{"compound": "Cu3Mg(OH)6Cl2", "space_group": "P-3m1, no. 164", "system": "at 300 K", "method": "r2SCAN+rVV10", "phonon thermal conductivity in the a direction inside one 100 nm grain [W/m·K]": 4.4, "intragrain lattice thermal conductivity along b for a grain size of 100 nm [W/m·K]": 4.4, "κ_L ∥ c (within one 100 nm grain) [W/m·K]": 1.6}
{"compound": "CsEuSiS4", "space_group": "P212121", "system": "at 300 K", "method": "r2SCAN+rVV10", "phonon thermal conductivity in the a direction inside one 100 nm grain [W/m·K]": 0.71, "intragrain lattice thermal conductivity along b for a grain size of 100 nm [W/m·K]": 1.0, "κ_L ∥ c (within one 100 nm grain) [W/m·K]": 0.41}
{"compound": "Na2Ti3Cl8", "space_group": "C2/m", "system": "at 300 K", "method": "r2SCAN+U", "phonon thermal conductivity in the a direction inside one 100 nm grain [W/m·K]": 1.5, "intragrain lattice thermal conductivity along b for a grain size of 100 nm [W/m·K]": 1.6, "κ_L ∥ c (within one 100 nm grain) [W/m·K]": 1.2}
{"compound": "Nb2FeNiSn2", "space_group": "I-42d, no. 122", "system": "at 600 K", "method": "r²SCAN", "phonon thermal conductivity in the a direction inside one 100 nm grain [W/m·K]": 6.2, "intragrain lattice thermal conductivity along b for a grain size of 100 nm [W/m·K]": 6.2, "κ_L ∥ c (within one 100 nm grain) [W/m·K]": 5.9}
{"compound": "Gd2O3", "space_group": "R-3c, no. 167", "system": "at 600 K", "method": "r²SCAN", "phonon thermal conductivity in the a direction inside one 100 nm grain [W/m·K]": 3.5, "intragrain lattice thermal conductivity along b for a grain size of 100 nm [W/m·K]": 3.5, "κ_L ∥ c (within one 100 nm grain) [W/m·K]": 2.8}
{"compound": "CdSnSb2", "space_group": "I-42d, no. 122", "system": "at 300 K", "method": "r2SCAN+rVV10", "phonon thermal conductivity in the a direction inside one 100 nm grain [W/m·K]": 2.3, "intragrain lattice thermal conductivity along b for a grain size of 100 nm [W/m·K]": 2.3, "κ_L ∥ c (within one 100 nm grain) [W/m·K]": 2.2}
{"compound": "CdInPSe", "space_group": "R3m, no. 160", "system": "at 300 K", "method": "r2SCAN+rVV10", "phonon thermal conductivity in the a direction inside one 100 nm grain [W/m·K]": 5.0, "intragrain lattice thermal conductivity along b for a grain size of 100 nm [W/m·K]": 5.0, "κ_L ∥ c (within one 100 nm grain) [W/m·K]": 3.4}
{"compound": "Tb2SiO4Se", "space_group": "Pbcm, no. 57", "system": "at 300 K", "method": "r²SCAN", "phonon thermal conductivity in the a direction inside one 100 nm grain [W/m·K]": 1.8, "intragrain lattice thermal conductivity along b for a grain size of 100 nm [W/m·K]": 2.9, "κ_L ∥ c (within one 100 nm grain) [W/m·K]": 1.8}
{"compound": "Ga2TaSbO8", "space_group": "Cmmm, no. 65", "system": "at 600 K", "method": "r²SCAN", "phonon thermal conductivity in the a direction inside one 100 nm grain [W/m·K]": 5.2, "intragrain lattice thermal conductivity along b for a grain size of 100 nm [W/m·K]": 3.6, "κ_L ∥ c (within one 100 nm grain) [W/m·K]": 7.0}
{"compound": "alpha-OsP4", "system": "at 300 K", "method": "r²SCAN", "phonon thermal conductivity in the a direction inside one 100 nm grain [W/m·K]": 8.0, "intragrain lattice thermal conductivity along b for a grain size of 100 nm [W/m·K]": 8.6, "κ_L ∥ c (within one 100 nm grain) [W/m·K]": 9.9}
{"compound": "SrCo4O8", "space_group": "C2/m", "system": "at 600 K", "method": "r2SCAN+U", "phonon thermal conductivity in the a direction inside one 100 nm grain [W/m·K]": 13, "intragrain lattice thermal conductivity along b for a grain size of 100 nm [W/m·K]": 14, "κ_L ∥ c (within one 100 nm grain) [W/m·K]": 4.2}
{"compound": "Na2PdS2", "space_group": "Cmc2_1, no. 36", "system": "at 300 K", "method": "r²SCAN", "phonon thermal conductivity in the a direction inside one 100 nm grain [W/m·K]": 4.7, "intragrain lattice thermal conductivity along b for a grain size of 100 nm [W/m·K]": 0.92, "κ_L ∥ c (within one 100 nm grain) [W/m·K]": 0.85}